At the PBE0-D3(BJ) level, gaseous ReCp(CO)2(OH2) shows a d_min(Re-C), central atom to ligand of 1.885 angstrom, a longest center-to-ligand Re-C distance of 2.318 angstrom, a distance from the central Re to the ligand O atom of 2.247 angstrom, an IAO charge on the central Re of 0.59 e and a Bader partial charge on the Re centre of 1.17 e.